1. conversion of the ring species cyclo[C(CH2O)CHCHCHCH]* to cyclo[C(CH2)CHCHCHCH]* with release of O* onto Ir(100): optB88-vdW//rev-vdW-DF2 (remark: not checked against measurements) reaction energy for separately adsorbed reactants and products -0.26 eV
2. rutile stannic oxide [#136], mercury dopant on a tin site, net spin moment: 2 μB for charge 0, 1 μB for charge -1: r2SCAN + one-dimensional multiphonon theory with HSE06 coupling (remark: other routes probably dominate; such values missed their lab check badly, and real capture can be far faster) hole capture cross section by direct multiphonon emission at room temperature for the defect in charge state -1 1.2e-17 cm²
3. amorphous oxide with a metal composition of In:Ga:Zn = 1:4:1, O atom (neighbours Ga at 1.85 Å (which has 4 O), Ga at 1.88 Å (4 O), Ga at 1.89 Å (5 O); 3.83 Å from the defect) at an O vacancy (charge +2; the missing O was bonded to 1 In and 2 Ga; nearest metals Ga at 2.1 Å, In at 2.1 Å, Ga at 2.6 Å, Ga at 3.0 Å and In at 3.5 Å), convolved with a 1 eV broadening function, energies calibrated on the observed peak of ZnO: LAK with a full core hole on r2SCAN geometries (remark: not checked against measurements; a learned potential made the glass) O K-edge XAS peak cross-section (1st of 3 peaks) 1.20 Mb, O K-edge XANES peak height (absolute cross section, 2nd of 3 peaks) 0.95 Mb, O K-edge XANES peak cross-section (peak 3 of 3) 0.57 Mb
4. (0001) surface of LaF3, ligand transfer F* + ZrCl4 → Cl* + ZrFCl3, which hands Cl to a top La atom (originally bonded to 9 F), lateral cell area of 1.33 nm²: r2SCAN+rVV10 (remark: this method missed its lab check on barriers; a higher saddle may lie on the way; a lower path may exist) E(TS) − E(adsorbed state) 0.59 eV, transition state energy with respect to the separated reactants -1.54 eV, barrier for the reverse step, starting from the adsorbed products 0.56 eV, overall activation barrier including product desorption (maximum energy increase from any state to a subsequent one) 1.77 eV
5. diffusion of Ti in the plane of the coincidence interface of Cu(111) with Si-terminated 3C-SiC(111), lattices matched 13:9 by surface cells, in-plane rotation 13.9°, SiC lattice strained to fit by -1.4% and -1.4%: DFT (PBEsol) (remark: the same calculation in r2SCAN missed its lab check; an idealized interface) [-101] diffusion activation energy, migration plus any defect formation 2.37 eV, [1-21] diffusion activation energy, migration plus any defect formation 2.37 eV, minimum activation energy over directions, referenced to bulk diffusion 0.40 eV, activation energy of the triple product sδD_gb minus that of bulk diffusion (easiest direction) -0.50 eV
6. hydroxylated α-Al2O3(0001) (15.3 bridging OH/nm²), C atom (in a molecule with no bond to the surface; bonded to H and 2 C; one of 3 alike) of intact adsorbed Ir(acac)3, adsorbate coverage of 0.73 per nm²: r2SCAN+rVV10 length of the C–H bond 1.08 Å, C–C bond length 1.40 Å, height above the topmost non-hydrogen atom of the adsorbate-free surface 4.9 Å
7. MFM capacitor at 0 V (ferroelectric: tetragonal P4mm PbTiO3 (001), both electrodes: Pt (001)), film of 17 cation planes ending in TiO2, fcc Pt taking the film's in-plane lattice, abrupt single-domain model, one complete Al layer replacing the outermost cations at the top interface, top interface at the head of P: LDA on r2SCAN+rVV10 geometries (remark: not checked against measurements; carriers spilled into the film in r2SCAN+rVV10, so barriers and fields reflect a pinned band edge, not the interface) electric field in the film perpendicular to the interfaces (positive in the polarisation direction) -2.2 MV/cm
8. the aqueous cleavage of the Si-O bond of Si(NH2)3-OSiH3 (a cluster model of silicon oxynitride) by HF with H3PO4, 3 further explicit waters, etchant at 1 mol/L, its parts already together, associative path: ωB97M-V/SMD//B3LYP-D4 (remark: this method missed its lab check; in ωB97M-V/SMD it lies below a neighboring minimum, so is no barrier from that side) relative Gibbs energy of the third transition state (hydrogen transfer, 25 °C, separated reactants = 0) -58.0 kJ mol⁻¹
9. As-for-Si substitution at the CSL interface of tetragonal MoSi2(110) and TiN(111) (N-terminated), solute on the most open Si site, one per 0.71 nm², 4:9 cell match, 0.1° rotation, TiN strain 0.9% and 0.6%: r2SCAN meta-GGA (remark: not checked against measurements; an idealized interface, with no sites tried inside the TiN) segregation energy relative to a substitutional site in bulk MoSi2 (negative = favorable segregation) -0.93 eV
10. Ge-O bond breaking by HF(aq) in GeO2 modeled as a Ge(OH)3-OGe(OH)3 cluster, 1 additional explicit water molecule(s), 1 M etchant, competing associative route other than the lowest path found: LC-ωPBE-D3(BJ)/SMD//B3LYP-D4 (remark: this method missed its lab check) maximum Gibbs energy rise from the reactants or any minimum to a later transition state at 25 °C 45.7 kJ mol⁻¹
11. alpha-cristobalite SiO2 (101) surface carrying 4.9 × 10¹⁴ single silanols/cm², band of the O-H stretch of weakly hydrogen-bonded OH bonded to Si (the lower in wavenumber of 2 such; 3 modes per cell) at the reacting site before the step O-H* + Si(nPr)(OMe)3 → O-Si(nPr)(OMe)2* + MeOH, lateral cell size 1.6 nm²: DFT (PBEsol) (remark: not checked against measurements) IR intensity per cell with the field normal to the surface 44 km/mol
12. initially clean Cu(110) surface with S at a coverage of 2.8 × 10¹⁴ cm⁻², recoil ejection of S from the surface, outermost surface S, 5-fold coordinated to Cu, one run after a 5.594 eV kick straight out along the normal, lateral cell area 0.72 nm², 0 K: r2SCAN molecular dynamics local magnetic moment in the atomic spheres of the S at 9.22 fs 0.00 μ_B, local magnetic moment in the atomic spheres of the S at 19.88 fs 0.00 μ_B, local magnetic moment in the atomic spheres of the S at 33.39 fs 0.00 μ_B, local magnetic moment in the atomic spheres of the S at 48.54 fs 0.75 μ_B, local magnetic moment in the atomic spheres of the S at 72.48 fs 0.91 μ_B, local magnetic moment in the atomic spheres of the S at 106.46 fs 0.97 μ_B
13. amorphous oxide with a metal composition of In:Ga:Zn = 2:1:2, O atom (bonded to 3 In and 1 Ga at 2.00 to 2.40 Å), quenched sample no. 7, free of defects: HSE06 on r2SCAN geometries (remark: such values missed their lab check; a learned potential made the glass) C_Q (e²qQ/h) of ¹⁷O 2.33 MHz
14. substitutional N on an O site near the amorphous Al2O3/amorphous InGaZn4O7 interface, a-InGaZn4O7 side, 1.0 Å from interface 1, local coordination 1 Al + 2 Ga + 1 Zn: r2SCAN meta-GGA (remark: one site in one model; the glass itself may hold the carrier; a nearby site is lower; a lower state of another sort isn't counted; includes a wider rearrangement of the stack; not converged with the cell's size; an unsure charge correction; the same calculation in HSE06 missed its lab check) thermodynamic transition level ε(+5/+2) relative to the valence band maximum of amorphous InGaZn4O7 0.05 eV
15. substitutional F at the O site in a-InGaZnO with In:Ga:Zn = 1:1:2, charge +1, as a fluoride ion, with F bonded to Zn at 2.25 Å, Zn at 2.27 Å, In at 2.29 Å, In at 2.33 Å: r2SCAN meta-GGA (remark: a learned potential made the glass) ω_max of the defect (harmonic, host fixed) 266 cm^-1, Bader charge on that F atom -0.81 e
16. wurtzite CdS (P63mc) with Al on 2.78% of the Cd sites (5.5×10²⁰ cm⁻³), periodic array of neutral dopants, at the undoped r2SCAN+rVV10 lattice, no spin-orbit coupling: r2SCAN meta-GGA (remark: not checked against measurements) EF − EC 0.936 eV
17. Si–O bond cleavage in Si(OH)2F-OSi(OH)3 (a cluster model of SiO2) by HF2⁻ in aqueous solution, extra explicit waters: 4, etchant: 1 M, mechanism: associative: ωB97M-V/SMD//B3LYP-D4 (remark: this method missed its lab check; the change with temperature is unreliable; the vibrations don't confirm a saddle) maximum Gibbs energy rise from the reactants or any minimum to a later transition state at 80 °C 42.3 kJ mol⁻¹, log10 of the pseudo-first-order Eyring rate constant per bond in s⁻¹ at 80 °C and 1 mol/L etchant 6.6
18. BN (boron nitride), PKA on the N sublattice, hexagonal BN structure, atom with 3 B neighbours, 192 atoms at 0 K, lattice from r2SCAN+rVV10, recoil direction [0 -1 1 0.32] (63° from a bond), passing 1.2 Å from the B atom 2.6 Å along the path: r2SCAN molecular dynamics (remark: not checked against measurements) Ed (any lasting lattice damage) 23.7 eV, minimum recoil energy to create a vacancy–interstitial pair of either the recoiling atom or another atom 23.7 eV
19. transformation of SiF3(NHSiF3) plus H2O into SiF3(NH2) plus SiF3(OH) under aqueous conditions, un-ionized molecules at 1 M in pure water, without explicit solvation: PBE0-D3(BJ)/SMD//B3LYP-D4 (remark: checked against only a few measurements) G(products) − G(reactants) at 25 °C -50.3 kJ mol⁻¹
20. clean Ti(0001) surface, N atom (in C2H6N; bonded to 2 C, and to 2 Ti of the surface) of reacted SiMe2(NMe2)2 (split into C4H10NSi (on Ti), 2 × H (on Ti) and C2H6N (on Ti)), adsorbate coverage of 0.84 per nm²: r2SCAN+rVV10 (remark: other products may be lower) shortest N–C bond length 1.43 Å, longest N–C bond 1.47 Å, minimum N–Ti bond distance to the substrate 2.13 Å, maximum bond length r_max(N–Ti_surf) 2.21 Å, height above the topmost non-hydrogen atom of the adsorbate-free surface 1.8 Å
21. bare GaN(10-10), ordered monolayer of the phosphonic acid C11H25O4P (R-PO(OH)2 → RPO3H* + H*, R = 11-hydroxyundecyl, H* on a surface anion), 3.04 molecules per nm², 1 per cell: BEEF-vdW on rev-vdW-DF2 geometries (remark: this kind of calculation missed its lab check; such changes were mostly too negative; protons moved, so the layer isn't quite the equation's product) ΔWF upon coating (vacuum-level offset, band bending not included) 0.77 eV
22. gas-phase dissociative electron attachment e⁻ + MgCp2(OH2) → MgCp(OH2) + Cp⁻: r2SCAN-D4//ωB97X-D3(BJ) (remark: not checked against measurements) 0 K thermochemical threshold energy 1.55 eV
23. H-terminated diamond(111), neutral S atom on C's site, 0.88 nm² slab cell: r2SCAN+rVV10 (remark: a carrier lies partly on the slab's underside) bond-averaged d(S–host) for S in the surface atomic layer 1.84 Å, ⟨d(S–host)⟩, top layer, site's H removed 1.88 Å
24. beta-gallia, chlorine-iron pair (Cl_O–Fe_Ga), charge +1, spin 5/2, on the O site with 3 Ga at a mean 1.91 Å and the Ga site with 6 O at a mean 2.00 Å, about C1 symmetry, nucleus: O with 2 Ga at 1.84 to 1.85 Å and 1 Fe at 1.93 Å, 1.93 Å from the atom with the most spin: r2SCAN on HSE06 geometries e²qQ/h for ¹⁷O 5.38 MHz, spin density integrated over the atom's Voronoi cell 0.150 electrons
25. MgO(100) surface without adsorbates, one impact of a neutral 5 eV H atom, normal incidence, on a line 1.09 Å from O and 1.11 Å from Mg, both at the top, slab at 0 K, depth measured down from the highest host atom, negative above it: r2SCAN molecular dynamics (remark: one trajectory, not a mean) projectile depth in the 11.9 fs snapshot -0.08 Å, projectile depth in the 15.4 fs snapshot 0.20 Å, projectile depth in the 55.2 fs snapshot 1.62 Å, projectile depth in the 106.2 fs snapshot 1.16 Å, projectile depth in the 156.6 fs snapshot 1.13 Å, projectile depth in the 217.4 fs snapshot 1.24 Å
26. hydroxylated monoclinic HfO2(-111) surface (2.3 terminal OH/nm², 2.3 bridging OH/nm²), N atom (in C7H12NOZr; bonded to 2 C and Zr, and to Hf of the surface) of the adsorbed product of the step O-Zr(C5H5)(NMe2)2* + H2O → O-Zr(C5H5)(NMe2)(OH)* + HNMe2 (earlier: ZrCp(NMe2)3 binds at O-H and loses NMe2 as HNMe2), adsorbate coverage of 0.76 per nm²: r2SCAN on r2SCAN+rVV10 geometries (remark: the product may have lower forms) Bader atomic charge q(N) in the electronic ground state -1.29 e, Bader charge on N in the core-hole state, including the charge of the hole -1.21 e, extra electrons in the adsorbate's Bader volumes with the core hole relative to the ground state (overestimate of charge transfer) 0.22
27. amorphous oxide with a metal composition of In:Ga:Zn = 1:3:2, O atom (bonded to 1 In, 2 Ga and 1 Zn; to 1 In and 2 Ga without the defect; 3.30 Å from the defect) at an O vacancy (charge +2; the missing O was bonded to 1 In and 2 Ga; nearest metals Ga at 2.4 Å, In at 2.5 Å, Ga at 2.5 Å, Zn at 2.9 Å and Zn at 3.3 Å): r2SCAN meta-GGA (remark: such values missed their lab check; a learned potential made the glass) C_Q (e²qQ/h) of ¹⁷O -2.97 MHz, EFG asymmetry parameter η 0.28
28. wurtzite aluminium nitride [#186], nickel dopant on an aluminum site, q = -2, S = 1/2, n_def = 1 × 10²⁰ cm⁻³, no scattering by free electrons or holes: r2SCAN + T-matrix and Boltzmann transport (remark: this method missed its lab check on dopants that give free carriers; the defect's scattering is probably a little low; leaves out scattering by the defect's spin or reorientation) ⟨τph-def⁻¹⟩ at 2 THz 1.1 ns⁻¹, ⟨τph-def⁻¹⟩ at 3 THz 190 ns⁻¹, ⟨τph-def⁻¹⟩ at 4 THz 61 ns⁻¹, ⟨τph-def⁻¹⟩ at 6 THz 88 ns⁻¹, ⟨τph-def⁻¹⟩ at 8 THz 140 ns⁻¹, ⟨τph-def⁻¹⟩ at 12 THz 140 ns⁻¹
29. a-Ga-Zn-O (cation ratio Ga:Zn = 1:5), Zn atom (bonded to 4 O at 1.90 to 2.20 Å), quenched sample no. 7, free of defects: HSE06 on r2SCAN geometries (remark: such values missed their lab check; a learned potential made the glass) C_Q(⁶⁷Zn) -34.7 MHz
30. gas-phase ion-pair formation e⁻ + ZrCl3(NMe2) → ZrCl3⁻ + NMe2⁺ (rearranged) + e⁻: r2SCAN-D4//ωB97X-D3(BJ) (remark: not checked against measurements; a ground state's spin is unsure) 0 K thermochemical threshold energy 8.40 eV
31. Si0.5Ge0.5(100)-(2×1), with one H on each dimer atom, etch step F2(g) → F (on a further Ge and a further Si) + F (on the site's own Si), with the surface's Ge-Si parted (the first reaction of F2 near the Si-Ge dimer bond of (*GeH)(*Si)2SiH), at a site with one Si that starts bonded to H at 1.49, Si at 2.35, Si at 2.36 and Ge at 2.46 Å, 1.22 nm² cell: r2SCAN+rVV10 (remark: one random arrangement of the alloy) change in zero-point energy from the separated reactants to the product 0.05 eV
32. tetragonal strontium titanium oxide [#140], aluminum dopant on a titanium site, net spin moment: 2 μB for charge +1, 1 μB for charge 0: HISS + one-dimensional multiphonon theory with HSE06 coupling (remark: one charge is never the lowest (negative U); depends on the cell's size; may include a distortion of the host itself; from an extrapolated curve; such values missed their lab check badly, and real capture can be far faster) hole capture cross section by direct multiphonon emission at room temperature for the defect in charge state 0 4.3e-15 cm²